compound; symmetry; case; method; remark; result
amorphous Ga-Zn oxide (Ga:Zn = 2:1); -; "Ga atom (neighbours O at 1.82, 1.84, 1.86 and 1.90 Å; nearest metal Ga at 3.02 Å; 2.58 Å from the defect) at interstitial H (charge +1; as a hydroxyl; nearest metals Ga at 2.4 Å, Zn at 2.5 Å, Ga at 2.5 Å, Ga at 2.6 Å and Zn at 3.3 Å)"; LAK ΔSCF on r2SCAN geometries; "not checked against measurements; a learned potential made the glass; without the cell's charged background, about 0.2 eV higher per unit of positive charge"; Ga 2p core-level binding energy shift relative to the Ga average in the defect-free film 0.73 eV
single Mo adatom on the Co(0001) surface whose outermost layer is one-quarter Bi; -; -; transition-state theory on r2SCAN+rVV10 with RPBE's prefactor; "not checked against measurements; the adatom is metastable, as it's lower once it enters or rearranges the surface; the added element's arrangement is assumed; the prefactor is assumed, and may be tenfold off"; exchange frequency per pathway with a surface atom at 400 °C 1e+09 s⁻¹
Si(OSiH₃)₂(OH)–CH₃ + H₃PO₄ (aqueous Si–C cleavage, low-k organosilicate cluster model); -; direct reaction in 1 M etchant without forming an adduct, 3 extra explicit solvent waters; LC-ωPBE-D3(BJ)/SMD//B3LYP-D4; this method missed its lab check; "ΔG of the reactant complex vs. separated reactants (25 °C) 26.1 kJ/mol; ΔG‡ (separated-reactant reference), TS with Si-O formation, Si-C cleavage, 3 H transfers, 25 °C 184.9 kJ/mol; relative free energy of the product complex (PC) at 25 °C, with the sum of the isolated reactants set to zero -68.1 kJ/mol"
the reaction Mo(CH2CHCH2)Cp(CO)2* → MoCp(CO)2* + CH2CHCH2* on Mo(111); -; -; harmonic transition-state theory on optB88-vdW//rev-vdW-DF2; "the same calculation in rev-vdW-DF2 missed its lab check on barriers; the barrier may be far too high, as the path may not begin at the reactant's lowest pose"; "log10 of the forward rate coefficient in s⁻¹ at 200 °C 1.9; log10 of the forward rate coefficient in s⁻¹ at 300 °C 4.2; log10 of the forward rate coefficient in s⁻¹ at 400 °C 5.8"
W2C; P-31m; In migration by the vacancy mechanism, on W's site, paired with a vacancy of W; r2SCAN; -; "Bader atomic charge of indium in the transition-state configuration 0.80 e; In magnetic moment at the saddle point 0.01 μ_B; defect relaxation volume in the saddle-point configuration 3.6 Å³; minimum In-C distance at the transition state 2.17 Å; minimum In-W distance at the transition state 2.74 Å"
amorphous indium tin oxide (In:Sn = 1:1 in atomic ratio) with interstitial hydrogen; -; charge state -1, H bonded to Sn (1.75 Å) and In (2.07 Å), closest O 2.23 Å away from H; r2SCAN; "a learned potential made the glass; this method's wavenumbers just missed their lab check"; "highest-frequency H vibrational mode (harmonic) 1763 cm^-1; QB(H) -0.40 e"
m-HfO₂; -; In_Hf-Sn_Hf complex, charge 0, spin 1/2, about C1 symmetry, nucleus: O with 3 Hf at 2.03 to 2.16 Å, 2.77 Å from the atom with the most spin; DD-PBE0 on HSE06 geometries; a lower, rearranged state exists; "isotropic hyperfine interaction with the oxygen-17 nucleus -7.91 MHz; uniaxial hyperfine constant b of the oxygen-17 nucleus (A∥ = a + 2b) -9.52 MHz; electric quadrupole interaction constant eQV_zz/h of O-17 -1.26 MHz; ∫(ρ↑ − ρ↓) dV over the atom's Voronoi cell 0.054 electrons"
amorphous InGaO_x (In/Ga = 1/5); -; Ga atom (bonded to 4 O at 1.81 to 1.88 Å), sample 3, generated by quenching, no defect introduced; r2SCAN with semicore states; "such values missed their lab check; a learned potential made the glass; the sign means little, as η is near 1"; ⁷¹Ga C_Q -17.0 MHz
pristine (0001) facet of Ti; -; ordered monolayer of the amine C18H39N (R-NH2 → RNH2*, R = octadecyl), 2-molecule cell, 3.85 molecules/nm²; rev-vdW-DF2; "this kind of calculation missed its lab check; r2SCAN+rVV10's magnetism here may be an artefact; such tilts were far too large; without spin, though the layer may be magnetic"; average tail tilt angle from the surface normal 49 degrees
structurally amorphous Co₅₀W₅₀; -; melt-quenched, spin-polarised run started ferromagnetic; PBEsol; a learned potential made the glass; "minimum Co–Co nearest-neighbour separation 2.16 Å; minimum Co–W nearest-neighbour separation 2.25 Å; minimum W–W nearest-neighbour separation 2.49 Å"
rhombohedral perovskite AlLaO₃; -; point defect Co_Al, charge 0, atom: Al with 6 O at 1.89 to 1.91 Å, 3.8 Å from the defect; HSE06 ΔSCF on r2SCAN geometries; such values missed their lab check, which had only other elements; change in aluminum 2p binding energy from its perfect-crystal value 0.03 eV
α-cristobalite SiO2(101) with 4.9 single silanols per nm²; -; "band of the O-H stretch of weakly hydrogen-bonded OH bonded to Si (the lower in wavenumber of 2 such; one mode per cell) at the reacting site before the step O-HfCl3* + glycol → O-HfCl2(OCH2CH2OH)* + HCl (earlier: HfCl4 binds at O-H and loses Cl as HCl), 1.6 nm² cell"; r2SCAN+rVV10; such values missed their lab check in r2SCAN+rVV10; "harmonic vibrational wavenumber ν̃ 3706 cm^-1; harmonic frequency with H replaced by D 2699 cm^-1"